[DFT-r2SCAN] Rb3AuGe4 (space group Pmmn), at 300 K: lattice contribution to the thermal conductivity = 0.54 W/(m·K), isotope-pure lattice thermal conductivity (LTC) = 0.54 W/(m·K), phonon thermal conductivity for a grain size of 100 nm = 0.43 W/(m·K), lattice thermal diffusivity αL = 0.44 mm²/s, ρc_v = 1.21 MJ/(m³ K), Cv-weighted anharmonic phonon linewidth as % of frequency = 6.1
[HSE06 with spin–orbit coupling] tetragonal Sr2Sb (space group I4/mmm), p-type transport: thermoelectric power (TEP) at 600 K with doping of 1e+18 per cubic centimetre = -6 μV K⁻¹, thermoelectric power (TEP) at 600 K with doping of 1e+19 per cubic centimetre = -5 μV K⁻¹, thermoelectric power (TEP) at 600 K with doping of 1e+20 per cubic centimetre = 6 μV K⁻¹, thermoelectric power (TEP) at 600 K with doping of 1e+21 per cubic centimetre = 32 μV K⁻¹
[DFT-r2SCAN] rhombohedral Sr3WO6 (tristrontium tungstate) (space group R-3): 1D u_rms(Sr) at 298 K = 0.083 Å, 1D u_rms(W) at 298 K = 0.068 Å, 1D u_rms(O) at 298 K = 0.091 Å
[DFT-r2SCAN] PdRhF6 (space group R-3): energy above hull (E_hull) = 14 meV atom⁻¹, cohesive energy per atom = 3.49 eV atom⁻¹, ρ = 5.48 g/cm3